Calculated properties

Calculations on Pt in Fm-3m (in tension along [100], other stresses relaxed) with r2SCAN (remark: a lower, probably false magnetic state was set aside; past the first instability in r2SCAN) yield a distance between the Pt-Pt neighbours that the load stretches most (at 7.5% tensile strain) of 2.857 Å, a distance between the Pt-Pt neighbours that the load stretches most (at 10% tensile strain) of 2.884 Å, a distance between the Pt-Pt neighbours that the load stretches most (at 12.5% tensile strain) of 2.914 Å, a distance between the Pt-Pt neighbours that the load stretches most (at 15% tensile strain) of 2.946 Å, a distance between the Pt-Pt neighbours that the load stretches most (at 17.5% tensile strain) of 2.978 Å and a distance between the Pt-Pt neighbours that the load stretches most (at 20% tensile strain) of 3.012 Å.